Calculated properties

Crystal & Space group & System & Functional & Remark & Vacuum work function [eV] \\
\hline
iron nickel boride (FeNiB2) & Pmn2_1 & (100) surface plane, 9.2 Å slab & DFT-PBEsol & doubtful & 5.18 \\